Calculated properties

V₆Mo₃Mn₂Cr [Cmmm, orthorhombic]
functional: r²SCAN
aggregate compressional wave velocity VP: 6.563 km/s
transverse wave speed cT in a polycrystalline solid: 3.122 km/s
Debye temperature (elastic): 443.5 K

NbTa₂W₃ [Cmm2, orthorhombic]
functional: GGA-PBEsol
aggregate compressional wave velocity VP: 4.733 km/s
transverse wave speed cT in a polycrystalline solid: 2.362 km/s
Debye temperature (elastic): 309.7 K

Sr2Mg2Au2SiGe3 [C2]
functional: GGA-PBEsol
aggregate compressional wave velocity VP: 4.214 km/s
transverse wave speed cT in a polycrystalline solid: 2.431 km/s
Debye temperature (elastic): 291.7 K

Ta₃NbRu₆ [Amm2, orthorhombic]
functional: GGA-PBEsol
aggregate compressional wave velocity VP: 5.183 km/s
transverse wave speed cT in a polycrystalline solid: 2.434 km/s
Debye temperature (elastic): 328.2 K